{"formula": "the reaction Rh(acac)(CO)2* → Rh(acac)(CO)* + CO* on Rh(211) precovered with 7.9 O per nm²", "case": "1.78 nm² cell, acac: acetylacetonate", "xc": "rev-vdW-DF2", "dTS(Rh-C), breaking bond [Å]": 2.88, "abs(ν_imag) at the TS, rigid slab [cm-1]": 60, "net atomic Bader charges summed over the adsorbate in the transition state [e]": -0.07, "zero-point vibrational energy correction to the forward reaction barrier [eV]": -0.09}